Relaxed structures from a DFT study of an adlayer of CHC on Al-terminated D023-ZrAl3(110)

They can include metastable forms and reference structures, such as a clean host or a free molecule. Learned potentials proposed many of the starting structures, and made any amorphous part.

A slab (Al66C24H12Zr18), relaxed in rev-vdW-DF2 with the first 48 atoms held:
120
Lattice="12.1265 0 0 -0.2084 12.1247 0 0 0 27.5" pbc="T T F"
Al 6.063 0 6
Al 0.993 1.01 6
Al 8.05 2.021 6
Al 2.979 3.031 6
Al 10.036 4.042 6
Al 4.966 5.052 6
Al -0.104 6.062 6
Al 6.952 7.073 6
Al 1.882 8.083 6
Al 8.938 9.094 6
Al 3.869 10.104 6
Al 10.925 11.114 6
Al 3.529 0.505 7.417
Zr 10.662 1.439 7.417
Zr 5.437 2.602 7.417
Al 0.444 3.537 7.417
Al 7.502 4.546 7.417
Zr 2.508 5.481 7.417
Zr 9.41 6.644 7.417
Al 4.416 7.579 7.417
Al 11.474 8.588 7.417
Zr 6.481 9.523 7.417
Zr 1.256 10.685 7.417
Al 8.389 11.62 7.417
Al 6.063 0 8.834
Al 0.993 1.01 8.834
Al 8.05 2.021 8.834
Al 2.979 3.031 8.834
Al 10.036 4.042 8.834
Al 4.966 5.052 8.834
Al -0.104 6.062 8.834
Al 6.952 7.073 8.834
Al 1.882 8.083 8.834
Al 8.938 9.094 8.834
Al 3.869 10.104 8.834
Al 10.925 11.114 8.834
Zr 3.451 0.581 10.25
Al 10.584 1.516 10.25
Al 5.515 2.525 10.25
Zr 0.522 3.46 10.25
Zr 7.423 4.623 10.25
Al 2.43 5.558 10.25
Al 9.488 6.567 10.25
Zr 4.495 7.502 10.25
Zr 11.396 8.665 10.25
Al 6.403 9.599 10.25
Al 1.334 10.608 10.25
Zr 8.467 11.543 10.25
Al 8.037 2.064 11.649
Al 9.994 4.059 11.637
Al 8.918 9.072 11.602
Al 3.888 10.063 11.633
Al 4.982 5.064 11.747
Al 12.019 6.083 11.689
Al 6.909 7.025 11.745
Al 1.93 8.074 11.657
Al 5.872 12.123 11.694
Al 0.973 0.99 11.767
Al 2.907 2.961 11.838
Al 10.919 11.113 11.894
Al 3.666 0.449 12.917
Al 0.387 3.683 12.919
Zr 5.426 2.63 13.125
Al 7.523 4.47 13.128
Zr 2.538 5.479 13.124
Zr 9.386 6.661 13.132
Al 4.355 7.583 13.125
Al 11.554 8.518 13.056
Zr 6.501 9.495 13.13
Al 8.313 11.709 13.061
Zr 10.684 1.561 13.314
Zr 1.372 10.702 13.314
Al 9.074 9.235 14.328
Al 1.275 1.295 14.468
C 11.433 3.482 14.603
C 3.28 11.486 14.603
C 8.926 0.713 14.669
Al 4.742 4.833 14.682
C 0.532 8.943 14.667
Al 4.087 9.658 14.809
Al 10.841 11.04 14.846
Al 7.661 2.159 14.884
Al 9.593 4.251 14.87
Al 11.894 5.516 14.863
Al 2.003 7.707 14.922
Al 5.306 11.997 14.851
Al 7.175 7.302 14.966
C 5.758 1.744 15.177
C 1.64 5.789 15.152
C 10.093 6.148 15.227
C 5.97 10.213 15.223
C 12.027 2.399 15.326
C 2.184 12.054 15.323
C 9.198 7.245 15.401
C 7.075 9.325 15.398
C 9.987 0.404 15.507
C 4.871 2.853 15.515
C 2.772 4.946 15.528
C 0.217 9.998 15.509
Al 2.88 2.949 15.908
C 5.861 5.894 15.93
H 9.464 7.974 16.2
H 7.805 9.596 16.196
H 5.331 3.473 16.329
H 3.357 5.441 16.346
C 3.161 8.46 16.349
H 11.771 2.236 16.383
C 8.585 3.466 16.377
H 2.025 11.795 16.38
H 10.095 0.922 16.471
H 0.734 10.108 16.473
C 6.489 6.421 16.867
C 7.818 2.855 17.13
C 3.916 9.078 17.107
C 2.379 2.382 17.703
H 6.945 6.748 17.785
H 4.536 9.57 17.833
H 7.191 2.38 17.863
C 2.056 2.008 18.821
H 1.772 1.691 19.805

A slab (Al66C24H12Zr18), relaxed in rev-vdW-DF2 with the first 48 atoms held:
120
Lattice="12.1265 0 0 -0.2084 12.1247 0 0 0 27.5" pbc="T T F"
Al 6.063 0 6
Al 0.993 1.01 6
Al 8.05 2.021 6
Al 2.979 3.031 6
Al 10.036 4.042 6
Al 4.966 5.052 6
Al -0.104 6.062 6
Al 6.952 7.073 6
Al 1.882 8.083 6
Al 8.938 9.094 6
Al 3.869 10.104 6
Al 10.925 11.114 6
Al 3.529 0.505 7.417
Zr 10.662 1.439 7.417
Zr 5.437 2.602 7.417
Al 0.444 3.537 7.417
Al 7.502 4.546 7.417
Zr 2.508 5.481 7.417
Zr 9.41 6.644 7.417
Al 4.416 7.579 7.417
Al 11.474 8.588 7.417
Zr 6.481 9.523 7.417
Zr 1.256 10.685 7.417
Al 8.389 11.62 7.417
Al 6.063 0 8.834
Al 0.993 1.01 8.834
Al 8.05 2.021 8.834
Al 2.979 3.031 8.834
Al 10.036 4.042 8.834
Al 4.966 5.052 8.834
Al -0.104 6.062 8.834
Al 6.952 7.073 8.834
Al 1.882 8.083 8.834
Al 8.938 9.094 8.834
Al 3.869 10.104 8.834
Al 10.925 11.114 8.834
Zr 3.451 0.581 10.25
Al 10.584 1.516 10.25
Al 5.515 2.525 10.25
Zr 0.522 3.46 10.25
Zr 7.423 4.623 10.25
Al 2.43 5.558 10.25
Al 9.488 6.567 10.25
Zr 4.495 7.502 10.25
Zr 11.396 8.665 10.25
Al 6.403 9.599 10.25
Al 1.334 10.608 10.25
Zr 8.467 11.543 10.25
Al 8.04 2.065 11.649
Al 9.996 4.06 11.636
Al 1.927 8.074 11.649
Al 8.918 9.073 11.603
Al 3.887 10.065 11.636
Al 4.983 5.069 11.748
Al 12.02 6.082 11.692
Al 6.907 7.027 11.748
Al 5.875 12.122 11.692
Al 0.973 0.99 11.765
Al 2.91 2.961 11.837
Al 10.921 11.111 11.895
Al 3.671 0.454 12.918
Al 0.391 3.678 12.918
Zr 5.433 2.633 13.122
Al 7.526 4.473 13.129
Zr 2.539 5.478 13.122
Zr 9.388 6.663 13.133
Al 4.343 7.601 13.129
Al 11.565 8.516 13.06
Zr 6.501 9.501 13.133
Al 8.316 11.709 13.06
Zr 10.684 1.561 13.312
Zr 1.377 10.709 13.312
Al 9.076 9.233 14.331
Al 1.266 1.288 14.465
C 11.436 3.483 14.602
C 3.286 11.494 14.602
C 8.93 0.709 14.671
Al 4.746 4.828 14.679
C 0.555 8.941 14.671
Al 10.847 11.035 14.843
Al 7.668 2.159 14.882
Al 9.598 4.254 14.872
Al 11.901 5.519 14.852
Al 2.027 7.704 14.882
Al 4.089 9.67 14.871
Al 5.314 11.994 14.853
Al 7.173 7.297 14.953
C 5.765 1.743 15.168
C 1.644 5.794 15.168
C 10.101 6.15 15.226
C 5.976 10.205 15.226
C 12.025 2.399 15.326
C 2.192 12.064 15.326
C 9.199 7.242 15.397
C 7.083 9.322 15.397
C 9.993 0.399 15.506
C 4.874 2.849 15.51
C 2.765 4.923 15.51
C 0.227 9.998 15.507
Al 2.879 2.929 15.891
C 5.826 5.924 15.93
H 9.446 7.963 16.209
H 7.799 9.58 16.209
H 5.329 3.465 16.33
H 3.373 5.388 16.33
H 11.769 2.237 16.383
C 8.586 3.47 16.375
C 3.322 8.644 16.375
H 2.035 11.805 16.383
H 10.102 0.915 16.471
H 0.741 10.116 16.471
C 6.405 6.51 16.864
C 7.819 2.857 17.127
C 2.723 7.868 17.127
C 2.376 2.417 17.703
H 6.801 6.907 17.783
H 7.193 2.378 17.858
H 2.255 7.234 17.859
C 2.055 2.09 18.837
H 1.777 1.806 19.832

A slab (Al66C24H12Zr18), relaxed in rev-vdW-DF2 with the first 48 atoms held:
120
Lattice="12.1265 0 0 -0.2084 12.1247 0 0 0 27.5" pbc="T T F"
Al 6.063 0 6
Al 0.993 1.01 6
Al 8.05 2.021 6
Al 2.979 3.031 6
Al 10.036 4.042 6
Al 4.966 5.052 6
Al -0.104 6.062 6
Al 6.952 7.073 6
Al 1.882 8.083 6
Al 8.938 9.094 6
Al 3.869 10.104 6
Al 10.925 11.114 6
Al 3.529 0.505 7.417
Zr 10.662 1.439 7.417
Zr 5.437 2.602 7.417
Al 0.444 3.537 7.417
Al 7.502 4.546 7.417
Zr 2.508 5.481 7.417
Zr 9.41 6.644 7.417
Al 4.416 7.579 7.417
Al 11.474 8.588 7.417
Zr 6.481 9.523 7.417
Zr 1.256 10.685 7.417
Al 8.389 11.62 7.417
Al 6.063 0 8.834
Al 0.993 1.01 8.834
Al 8.05 2.021 8.834
Al 2.979 3.031 8.834
Al 10.036 4.042 8.834
Al 4.966 5.052 8.834
Al -0.104 6.062 8.834
Al 6.952 7.073 8.834
Al 1.882 8.083 8.834
Al 8.938 9.094 8.834
Al 3.869 10.104 8.834
Al 10.925 11.114 8.834
Zr 3.451 0.581 10.25
Al 10.584 1.516 10.25
Al 5.515 2.525 10.25
Zr 0.522 3.46 10.25
Zr 7.423 4.623 10.25
Al 2.43 5.558 10.25
Al 9.488 6.567 10.25
Zr 4.495 7.502 10.25
Zr 11.396 8.665 10.25
Al 6.403 9.599 10.25
Al 1.334 10.608 10.25
Zr 8.467 11.543 10.25
Al 10.008 4.056 11.639
Al 8.929 9.076 11.612
Al 3.889 10.062 11.64
Al 8.062 2.061 11.661
Al 12.017 6.053 11.698
Al 6.908 7.024 11.727
Al 1.933 8.074 11.661
Al 5.874 12.102 11.724
Al 0.989 1.003 11.787
Al 2.946 2.996 11.78
Al 4.985 5.055 11.765
Al 10.926 11.117 11.884
Al 3.664 0.471 12.936
Al 0.501 3.585 12.946
Zr 5.463 2.583 13.084
Al 7.487 4.503 13.118
Zr 2.535 5.488 13.115
Zr 9.371 6.654 13.128
Al 4.373 7.557 13.139
Al 11.555 8.502 13.053
Zr 6.505 9.458 13.136
Al 8.32 11.669 13.063
Zr 10.673 1.55 13.313
Zr 1.386 10.696 13.315
Al 9.059 9.201 14.356
Al 1.212 1.221 14.499
C 11.458 3.474 14.582
C 3.29 11.497 14.613
C 8.892 0.686 14.666
Al 4.677 4.689 14.743
C 0.516 8.939 14.67
Al 7.678 2.202 14.755
Al 9.615 4.23 14.77
Al 11.886 5.524 14.797
Al 4.087 9.657 14.803
Al 5.339 11.986 14.837
Al 7.13 7.227 14.948
Al 1.995 7.708 14.917
Al 10.809 11.032 14.863
C 4.6 2.641 15.113
C 1.622 5.786 15.13
C 10.097 6.129 15.215
C 5.978 10.193 15.223
C 2.211 12.058 15.35
C 5.72 1.755 15.406
C 12.065 2.429 15.354
C 9.17 7.198 15.389
C 7.054 9.273 15.398
C 9.949 0.4 15.516
C 2.723 4.917 15.534
C 0.198 9.995 15.511
Al 2.806 2.933 15.927
C 5.824 5.772 15.939
H 9.387 7.909 16.219
H 7.755 9.484 16.236
C 8.437 3.262 16.276
C 3.146 8.469 16.344
H 6.218 1.912 16.386
H 11.78 2.288 16.409
H 3.303 5.401 16.361
H 2.066 11.789 16.407
H 10.056 0.945 16.465
H 0.729 10.112 16.468
C 6.425 6.376 16.849
C 9.08 3.952 17.075
C 3.891 9.107 17.097
C 2.459 2.362 17.75
H 9.6 4.521 17.824
H 6.826 6.745 17.777
H 4.496 9.615 17.825
C 2.21 1.984 18.885
H 1.997 1.659 19.884

A slab (Al66C32H16Zr18), relaxed in rev-vdW-DF2 with the first 48 atoms held:
132
Lattice="12.1265 0 0 -0.2084 12.1247 0 0 0 27.5" pbc="T T F"
Al 6.063 0 6
Al 0.993 1.01 6
Al 8.05 2.021 6
Al 2.979 3.031 6
Al 10.036 4.042 6
Al 4.966 5.052 6
Al -0.104 6.062 6
Al 6.952 7.073 6
Al 1.882 8.083 6
Al 8.938 9.094 6
Al 3.869 10.104 6
Al 10.925 11.114 6
Al 3.529 0.505 7.417
Zr 10.662 1.439 7.417
Zr 5.437 2.602 7.417
Al 0.444 3.537 7.417
Al 7.502 4.546 7.417
Zr 2.508 5.481 7.417
Zr 9.41 6.644 7.417
Al 4.416 7.579 7.417
Al 11.474 8.588 7.417
Zr 6.481 9.523 7.417
Zr 1.256 10.685 7.417
Al 8.389 11.62 7.417
Al 6.063 0 8.834
Al 0.993 1.01 8.834
Al 8.05 2.021 8.834
Al 2.979 3.031 8.834
Al 10.036 4.042 8.834
Al 4.966 5.052 8.834
Al -0.104 6.062 8.834
Al 6.952 7.073 8.834
Al 1.882 8.083 8.834
Al 8.938 9.094 8.834
Al 3.869 10.104 8.834
Al 10.925 11.114 8.834
Zr 3.451 0.581 10.25
Al 10.584 1.516 10.25
Al 5.515 2.525 10.25
Zr 0.522 3.46 10.25
Zr 7.423 4.623 10.25
Al 2.43 5.558 10.25
Al 9.488 6.567 10.25
Zr 4.495 7.502 10.25
Zr 11.396 8.665 10.25
Al 6.403 9.599 10.25
Al 1.334 10.608 10.25
Zr 8.467 11.543 10.25
Al 5.982 0.017 11.561
Al 8.068 2.113 11.611
Al 4.923 4.987 11.647
Al 1.908 8.052 11.57
Al 8.932 9.095 11.583
Al 3.906 10.131 11.585
Al 10.113 4.081 11.746
Al 11.986 6.129 11.729
Al 0.969 0.953 11.794
Al 2.938 3.056 11.751
Al 6.841 7.002 11.773
Al 10.945 11.017 11.787
Al 3.426 0.517 12.953
Zr 9.275 6.738 13.045
Zr 10.547 1.309 13.094
Al 7.687 4.41 13.097
Al 4.361 7.87 13.085
Al 11.437 8.562 13.126
Zr 6.638 9.544 13.083
Zr 1.393 10.491 13.064
Zr 5.442 2.525 13.211
Al 0.37 3.399 13.163
Zr 2.49 5.555 13.163
Al 7.797 0.107 13.428
C 0.661 4.934 14.499
Al 10.684 4.87 14.535
C 0.796 8.834 14.544
Al 4.381 10.346 14.477
C 6.261 4.115 14.597
C 3.713 6.663 14.633
C 9.946 8.301 14.602
C 9.197 0.667 14.741
C 4.043 1.31 14.695
C 6.383 11.091 14.713
Al 0.304 0.065 14.771
Al 6.74 6.136 14.83
C 3.398 12.02 14.915
Al 8.663 2.499 15.089
C 1.765 4.271 15.205
Al 4.398 4.746 15.175
Al 0.248 6.856 15.188
C 10.414 6.972 15.223
Al 2.52 8.158 15.249
C 6.769 2.938 15.349
C 0.433 10.109 15.321
C 10.121 12.072 15.275
Al 5.923 0.781 15.443
C 4.918 6.711 15.434
C 6.789 9.888 15.397
Al 10.571 10.077 15.445
Al 2.586 2.49 15.46
Al 8.292 8.643 15.7
H 2.655 11.839 15.702
C 10.137 3.814 16.137
H 2.005 4.775 16.163
H 9.889 6.68 16.151
H 1.081 10.288 16.202
H 10.603 0.363 16.282
C 1.275 1.214 16.35
H 6.357 2.882 16.379
H 4.934 7.304 16.362
C 3.52 9.356 16.408
H 6.307 9.694 16.378
C 7.678 6.962 16.596
C 4.02 3.697 16.831
C 1.329 6.948 16.856
C 9.742 3.091 17.063
C 7.342 5.955 17.224
C 9.42 9.437 17.222
C 4.083 10.056 17.248
C 0.643 0.818 17.339
C 6.138 0.643 17.388
C 3.717 3.02 17.81
H 7.055 5.071 17.765
H 9.451 2.526 17.931
C 1.915 7.023 17.931
C 10.414 9.73 17.892
H 4.606 10.733 17.905
H 0.07 0.489 18.187
H 11.261 9.93 18.522
C 6.417 0.538 18.575
H 3.498 2.408 18.664
H 2.463 7.099 18.851
H 6.659 0.441 19.615

A slab (Al66C32H16Zr18), relaxed in rev-vdW-DF2 with the first 48 atoms held:
132
Lattice="12.1265 0 0 -0.2084 12.1247 0 0 0 27.5" pbc="T T F"
Al 6.063 0 6
Al 0.993 1.01 6
Al 8.05 2.021 6
Al 2.979 3.031 6
Al 10.036 4.042 6
Al 4.966 5.052 6
Al -0.104 6.062 6
Al 6.952 7.073 6
Al 1.882 8.083 6
Al 8.938 9.094 6
Al 3.869 10.104 6
Al 10.925 11.114 6
Al 3.529 0.505 7.417
Zr 10.662 1.439 7.417
Zr 5.437 2.602 7.417
Al 0.444 3.537 7.417
Al 7.502 4.546 7.417
Zr 2.508 5.481 7.417
Zr 9.41 6.644 7.417
Al 4.416 7.579 7.417
Al 11.474 8.588 7.417
Zr 6.481 9.523 7.417
Zr 1.256 10.685 7.417
Al 8.389 11.62 7.417
Al 6.063 0 8.834
Al 0.993 1.01 8.834
Al 8.05 2.021 8.834
Al 2.979 3.031 8.834
Al 10.036 4.042 8.834
Al 4.966 5.052 8.834
Al -0.104 6.062 8.834
Al 6.952 7.073 8.834
Al 1.882 8.083 8.834
Al 8.938 9.094 8.834
Al 3.869 10.104 8.834
Al 10.925 11.114 8.834
Zr 3.451 0.581 10.25
Al 10.584 1.516 10.25
Al 5.515 2.525 10.25
Zr 0.522 3.46 10.25
Zr 7.423 4.623 10.25
Al 2.43 5.558 10.25
Al 9.488 6.567 10.25
Zr 4.495 7.502 10.25
Zr 11.396 8.665 10.25
Al 6.403 9.599 10.25
Al 1.334 10.608 10.25
Zr 8.467 11.543 10.25
Al 3.916 10.131 11.549
Al 6.061 0.016 11.628
Al 4.926 5.007 11.628
Al 1.907 8.053 11.591
Al 8.925 9.116 11.635
Al 0.972 0.958 11.704
Al 8.052 2.088 11.702
Al 2.941 3.087 11.698
Al 11.999 6.142 11.741
Al 10.113 4.059 11.803
Al 6.839 7.011 11.777
Al 10.974 11.016 11.8
Al 3.403 0.614 12.9
Zr 6.509 9.562 12.978
Zr 10.707 1.294 13.134
Al 0.448 3.402 13.147
Al 7.632 4.454 13.094
Zr 9.286 6.74 13.078
Al 4.329 7.845 13.078
Zr 1.453 10.551 13.12
Zr 5.367 2.587 13.238
Zr 2.532 5.54 13.182
Al 11.433 8.608 13.193
Al 8.038 11.805 13.287
C 0.736 4.881 14.534
C 0.867 8.808 14.539
Al 4.317 10.304 14.528
C 6.261 4.083 14.635
Al 10.743 4.833 14.554
C 9.283 0.59 14.708
C 4.025 1.177 14.7
C 3.766 6.621 14.653
C 10.035 8.272 14.716
C 6.161 11.111 14.671
C 3.114 11.901 14.699
Al 0.091 12.058 14.939
Al 8.637 2.4 14.953
Al 6.763 6.054 15.011
C 7.349 10.348 14.962
Al 8.102 8.475 15.091
C 1.865 4.225 15.237
Al 4.356 4.682 15.242
Al 0.302 6.808 15.168
C 6.756 2.834 15.31
C 10.47 6.921 15.278
Al 2.554 8.087 15.323
Al 5.922 0.81 15.443
C 0.504 10.042 15.364
C 10.208 12.082 15.354
Al 2.619 2.397 15.541
C 4.921 6.625 15.527
H 2.525 11.726 15.603
Al 10.62 9.995 15.729
H 8.035 10.809 15.696
C 10.099 3.725 16.076
H 2.078 4.737 16.2
H 9.938 6.625 16.199
H 1.183 10.189 16.232
H 10.613 0.467 16.331
H 6.435 2.807 16.373
C 3.666 9.299 16.375
C 1.361 1.144 16.51
H 4.884 7.168 16.483
C 7.694 7.23 16.598
C 1.407 6.941 16.834
C 4.055 3.565 16.879
C 9.68 3.013 16.996
C 4.51 9.957 16.987
C 0.722 0.498 17.347
C 6.331 0.594 17.356
C 7.426 6.287 17.354
H 5.219 10.559 17.538
C 10.194 9.861 17.632
H 9.342 2.417 17.826
C 3.818 2.882 17.872
C 1.969 7.062 17.919
H 7.221 5.518 18.077
H -0.059 12.038 18.052
C 6.721 0.417 18.502
H 3.652 2.264 18.734
C 9.927 9.82 18.825
H 2.476 7.18 18.858
H 7.062 0.252 19.506
H 9.686 9.753 19.867

A slab (Al66C32H16Zr18), relaxed in rev-vdW-DF2 with the first 48 atoms held:
132
Lattice="12.1265 0 0 -0.2084 12.1247 0 0 0 27.5" pbc="T T F"
Al 6.063 0 6
Al 0.993 1.01 6
Al 8.05 2.021 6
Al 2.979 3.031 6
Al 10.036 4.042 6
Al 4.966 5.052 6
Al -0.104 6.062 6
Al 6.952 7.073 6
Al 1.882 8.083 6
Al 8.938 9.094 6
Al 3.869 10.104 6
Al 10.925 11.114 6
Al 3.529 0.505 7.417
Zr 10.662 1.439 7.417
Zr 5.437 2.602 7.417
Al 0.444 3.537 7.417
Al 7.502 4.546 7.417
Zr 2.508 5.481 7.417
Zr 9.41 6.644 7.417
Al 4.416 7.579 7.417
Al 11.474 8.588 7.417
Zr 6.481 9.523 7.417
Zr 1.256 10.685 7.417
Al 8.389 11.62 7.417
Al 6.063 0 8.834
Al 0.993 1.01 8.834
Al 8.05 2.021 8.834
Al 2.979 3.031 8.834
Al 10.036 4.042 8.834
Al 4.966 5.052 8.834
Al -0.104 6.062 8.834
Al 6.952 7.073 8.834
Al 1.882 8.083 8.834
Al 8.938 9.094 8.834
Al 3.869 10.104 8.834
Al 10.925 11.114 8.834
Zr 3.451 0.581 10.25
Al 10.584 1.516 10.25
Al 5.515 2.525 10.25
Zr 0.522 3.46 10.25
Zr 7.423 4.623 10.25
Al 2.43 5.558 10.25
Al 9.488 6.567 10.25
Zr 4.495 7.502 10.25
Zr 11.396 8.665 10.25
Al 6.403 9.599 10.25
Al 1.334 10.608 10.25
Zr 8.467 11.543 10.25
Al 5.93 0.011 11.539
Al 7.945 2.062 11.515
Al 10.036 4.051 11.631
Al 4.998 5.004 11.642
Al 1.962 8.068 11.639
Al 8.958 9.06 11.593
Al 3.915 10.093 11.614
Al 2.954 3.104 11.735
Al 12.017 6.182 11.734
Al 10.963 11.052 11.738
Al 0.918 1.012 11.802
Al 6.972 7.036 11.767
Al 3.376 0.648 12.972
Al 4.707 7.765 13.028
Zr 6.678 9.673 13.015
Zr 1.444 10.603 13.048
Zr 10.338 1.28 13.1
Al 0.501 3.7 13.078
Al 7.701 4.359 13.128
Al 11.363 8.756 13.122
Zr 9.41 6.63 13.189
Zr 5.458 2.544 13.259
Zr 2.71 5.667 13.271
Al 7.639 0.28 13.428
C 9.685 3.591 13.712
C 11.077 3.116 14.171
C 0.817 8.946 14.493
Al 4.413 10.402 14.451
C 4.038 6.653 14.639
Al 0.411 6.959 14.612
C 4.028 1.364 14.715
C 1.003 5 14.655
Al 2.686 8.275 14.661
C 10.127 8.253 14.723
C 6.431 11.132 14.725
Al 0.244 0.012 14.818
C 6.393 4.017 14.752
C 10.188 11.933 14.86
C 3.392 12.051 14.904
C 9.242 0.62 15.044
Al 11.062 4.936 15.096
Al 6.962 6.003 15.08
Al 8.759 2.577 15.219
H 11.222 2.673 15.18
Al 8.218 8.445 15.208
Al 4.508 4.724 15.345
C 10.672 6.978 15.34
C 0.471 10.157 15.295
C 6.829 2.755 15.425
C 2.116 4.431 15.427
C 7.015 9.988 15.37
Al 5.799 0.736 15.52
C 5.126 6.649 15.574
Al 10.572 10.079 15.627
H 8.47 0.179 15.706
Al 2.762 2.559 15.727
H 2.656 11.856 15.695
C 3.511 9.222 16.163
H 1.146 10.301 16.162
C 1.242 1.363 16.34
H 10.246 6.771 16.34
H 2.274 4.988 16.379
H 6.628 9.735 16.377
H 6.42 2.694 16.454
H 5.066 7.255 16.489
C 10.126 4.074 16.655
C 7.883 7.183 16.715
C 0.304 0.834 16.958
C 4.117 9.857 17.027
C 4.038 3.401 17.082
C 9.464 3.275 17.329
C 5.945 0.535 17.457
C 7.676 6.268 17.518
C 10.095 10.122 17.519
H 11.671 0.39 17.588
C 4.619 4.206 17.813
H 4.624 10.458 17.765
H 8.95 2.668 18.057
H 7.577 5.503 18.264
H 5.108 4.875 18.497
C 6.169 0.407 18.652
C 9.789 10.216 18.7
H 6.346 0.295 19.704
H 9.512 10.272 19.734

A slab (Al66C32H16Zr18), relaxed in rev-vdW-DF2 with the first 48 atoms held:
132
Lattice="12.1265 0 0 -0.2084 12.1247 0 0 0 27.5" pbc="T T F"
Al 6.063 0 6
Al 0.993 1.01 6
Al 8.05 2.021 6
Al 2.979 3.031 6
Al 10.036 4.042 6
Al 4.966 5.052 6
Al -0.104 6.062 6
Al 6.952 7.073 6
Al 1.882 8.083 6
Al 8.938 9.094 6
Al 3.869 10.104 6
Al 10.925 11.114 6
Al 3.529 0.505 7.417
Zr 10.662 1.439 7.417
Zr 5.437 2.602 7.417
Al 0.444 3.537 7.417
Al 7.502 4.546 7.417
Zr 2.508 5.481 7.417
Zr 9.41 6.644 7.417
Al 4.416 7.579 7.417
Al 11.474 8.588 7.417
Zr 6.481 9.523 7.417
Zr 1.256 10.685 7.417
Al 8.389 11.62 7.417
Al 6.063 0 8.834
Al 0.993 1.01 8.834
Al 8.05 2.021 8.834
Al 2.979 3.031 8.834
Al 10.036 4.042 8.834
Al 4.966 5.052 8.834
Al -0.104 6.062 8.834
Al 6.952 7.073 8.834
Al 1.882 8.083 8.834
Al 8.938 9.094 8.834
Al 3.869 10.104 8.834
Al 10.925 11.114 8.834
Zr 3.451 0.581 10.25
Al 10.584 1.516 10.25
Al 5.515 2.525 10.25
Zr 0.522 3.46 10.25
Zr 7.423 4.623 10.25
Al 2.43 5.558 10.25
Al 9.488 6.567 10.25
Zr 4.495 7.502 10.25
Zr 11.396 8.665 10.25
Al 6.403 9.599 10.25
Al 1.334 10.608 10.25
Zr 8.467 11.543 10.25
Al 6.053 0.011 11.606
Al 4.931 5.005 11.63
Al 1.909 8.052 11.593
Al 8.927 9.12 11.636
Al 3.917 10.128 11.552
Al 0.972 0.958 11.709
Al 8.055 2.094 11.698
Al 2.946 3.084 11.699
Al 11.997 6.141 11.745
Al 10.11 4.051 11.793
Al 6.841 7.018 11.772
Al 10.974 11.019 11.795
Al 3.411 0.607 12.897
Zr 6.515 9.566 12.982
Zr 10.692 1.295 13.136
Al 7.618 4.46 13.082
Zr 9.282 6.736 13.08
Al 4.339 7.844 13.081
Zr 1.455 10.549 13.116
Zr 5.385 2.577 13.242
Al 0.46 3.385 13.152
Zr 2.538 5.539 13.179
Al 11.429 8.613 13.186
Al 7.934 11.891 13.342
Al 10.76 4.832 14.522
C 0.737 4.888 14.518
C 0.864 8.811 14.536
Al 4.321 10.303 14.536
C 6.275 4.078 14.637
C 9.272 0.62 14.718
C 4.033 1.176 14.693
C 3.77 6.618 14.657
C 10.035 8.274 14.71
C 6.169 11.107 14.69
C 3.121 11.901 14.7
Al 0.087 12.063 14.925
Al 6.769 6.053 15.012
C 7.345 10.332 14.988
Al 8.669 2.428 15.068
Al 0.301 6.818 15.144
Al 8.104 8.468 15.099
C 1.858 4.221 15.222
Al 4.368 4.678 15.231
C 6.765 2.835 15.329
C 10.468 6.924 15.272
Al 2.555 8.089 15.309
C 10.205 12.084 15.34
C 0.499 10.048 15.356
Al 5.921 0.811 15.459
Al 2.622 2.396 15.524
C 4.925 6.621 15.529
H 2.524 11.732 15.601
Al 10.612 10.003 15.717
H 8.046 10.799 15.705
C 9.957 3.535 16.126
H 2.077 4.731 16.185
H 9.93 6.629 16.188
H 1.174 10.197 16.226
H 10.625 0.458 16.319
H 6.424 2.816 16.386
C 3.657 9.291 16.379
C 1.359 1.152 16.494
H 4.887 7.158 16.489
C 7.704 7.215 16.603
C 10.809 4.136 16.794
C 1.384 6.923 16.829
C 4.049 3.564 16.866
C 4.497 9.947 16.999
C 0.707 0.519 17.332
C 7.436 6.262 17.347
C 6.284 0.593 17.375
H 11.539 4.628 17.415
C 10.198 9.848 17.62
H 5.201 10.554 17.55
C 3.806 2.88 17.857
C 1.923 7.023 17.928
H -0.084 12.071 18.038
H 7.232 5.486 18.062
C 6.664 0.426 18.525
H 3.64 2.254 18.714
C 9.939 9.792 18.814
H 2.412 7.13 18.877
H 7.007 0.282 19.53
H 9.706 9.72 19.858
